## HBr adsorbed on Cu(100) with 0.5 ML Cl in fourfold hollow sites, c(2×2), 0.99 intact molecules per nm²
rev-vdW-DF2 results
remark: not checked against measurements
E_ads (negative for stable adsorption): -0.16 eV

## InGaZnO4 (R3m) with B on 11.1% of the In sites (1.4×10²¹ cm⁻³), crystal with Ga and Zn in separate layers, periodic array of neutral dopants, at the undoped r2SCAN lattice, site symmetry m, no spin-orbit coupling
LAK on r²SCAN geometries results
remark: not checked against measurements; another form is close in energy, and other methods may prefer it
rms electron–impurity matrix element times supercell volume at momentum transfer 0.73 Å⁻¹, 1.51 eV from the band edge: 85 eV Å³

## IrSi [Pnma, orthorhombic], Rh_i
PBEsol on r²SCAN geometries results
remark: not checked against measurements; it pushes an atom of Ir off its site
heat of solution of Rh from bulk rhodium: 1.80 eV

## amorphous In-Ga-O with In:Ga = 1:2, O atom (bonded to 2 In and 1 Ga; 3.08 Å from the defect) at an O vacancy (charge +2; the missing O was bonded to 2 In and 2 Ga; nearest metals Ga at 2.3 Å, In at 2.4 Å, Ga at 2.4 Å, In at 2.4 Å and Ga at 3.3 Å)
LAK on r²SCAN geometries results
remark: such values missed their lab check; a learned potential made the glass
oxygen-17 quadrupolar coupling C_Q: 4.87 MHz

## α-cristobalite SiO2(101) with 4.9 single Si-OH groups per nm², reaction O-GeMe3* + O3 → O-GeMe2(OOOMe)* (oxidant's insertion; following O-H* + GeMe4 → O-GeMe3* + CH4; the grafted Ge is bonded to one O of the surface), 1.63 nm² surface cell
transition-state theory on HSE06-D3(BJ)//r²SCAN+rVV10 results
remark: not checked against measurements; one determinant describes ozone poorly
log10 k (s⁻¹) for barrier crossing from the adsorbed state, 300 °C: 1.2

## ferroelectric orthorhombic HfO2, H_i–Y_Hf complex, charge +1, C1 symmetry, atom: the defect's H, with 1 O and 2 Hf as neighbours
DFT (r2SCAN) results
largest eigenvalue of the on-site force-constant matrix (all other atoms held fixed): 45.5 eV/Å²
on-site IFC (intermediate axis, other atoms fixed): 3.29 eV/Å²
self-force constant along the softest principal axis with the rest of the lattice frozen: 1.83 eV/Å²
ΔZPE (H − D, harmonic approximation): 91 meV

## amorphous In2O3, In atom (bonded to 6 O; 3.69 Å from the defect) at an O vacancy holding one H (charge +1; as H on metal; the missing O was bonded to 3 In; nearest metals In at 2.1 Å, In at 2.2 Å, In at 2.3 Å, In at 3.1 Å and In at 3.2 Å)
LAK on r²SCAN geometries results
remark: such values missed their lab check, which had only other elements; a learned potential made the glass
¹¹⁵In NMR quadrupolar coupling parameter C_Q: -152 MHz

## the aqueous cleavage of the Si-O bond of Si(OH)3-OAs(OH)2 (a cluster model of arsenic-doped oxide) by H2F3⁻, 3 further explicit waters, etchant at 1 mol/L, associative path
LC-ωPBE-D3(BJ)/SMD//B3LYP-D4 results
remark: this method missed its lab check
largest free energy barrier at 25 °C measured from the reactants or any preceding minimum: 55.8 kJ mol⁻¹
log10 of the Eyring rate constant per bond (s⁻¹) at 25 °C and 1 M etchant: 3.0

## hydroxylated wz-ZnO(0001) (5.6 μ-OH nm⁻²), Mo atom (bonded to 6 C) of intact adsorbed Mo(CO)6, θ = 0.92 nm⁻²
PBEsol ΔSCF on r²SCAN+rVV10 geometries results
remark: its lab check passed, but had no case like this; the slab has an unscreened polarization field; the slab's own field lowers the top's lines by roughly 0.2 eV against the substrate's; its calibration, in a metal, may not carry over; a bond of the surface opens; less sure for a transition metal in a compound
EB(Mo 3d5/2) (adsorbate-free surface E_vac = 0, calibrated to one experimental line): 230.99 eV

## seventh transition state in the aqueous cleavage of the Si-N bond of Si(NH2)F2-N(SiH3)2 (a cluster model of silicon nitride) by water (helped by NH3), 3 further explicit waters, etchant at 1 mol/L, associative path; at this point: Si-N breaks
ωB97M-V/SMD//B3LYP-D4 results
WBI(Si–N_leaving): 0.16
IAO-derived charge of the silicon center: 1.91 e
IAO charge on the leaving N: -1.14 e

## gaseous InMe3(PMe3), name: trimethyl(trimethylphosphine)indium
G0W0@ωB97X-D3(BJ)//ωB97X-D3(BJ) results
remark: not checked against measurements
binding energy of occupied level 8 counted down from the HOMO, degenerate levels counted once: 15.6 eV
binding energy of occupied level 9 counted down from the HOMO, degenerate levels counted once: 15.9 eV
binding energy of occupied level 10 counted down from the HOMO, degenerate levels counted once: 18.4 eV
binding energy of occupied level 11 counted down from the HOMO, degenerate levels counted once: 20.5 eV
binding energy of occupied level 12 counted down from the HOMO, degenerate levels counted once: 20.9 eV
binding energy of occupied level 13 counted down from the HOMO, degenerate levels counted once: 22.3 eV

## aqueous [Ge(C3H4O3)(OH)3]⁻, trigonal bipyramidal, singlet, ligand bound by 1 alcohol O and 1 carboxyl O; ligand, in any protonation state: L-lactate
ωB97M-V/SMD//B3LYP-D4 with no outer waters results
bond order (Wiberg) of Ge with the ligand's alcohol O: 0.67
Ge-O(carboxyl) bond order (Wiberg): 0.40
minimum germanium–hydroxide Wiberg bond index: 0.65
largest Wiberg index between germanium and any coordinated OH⁻: 0.72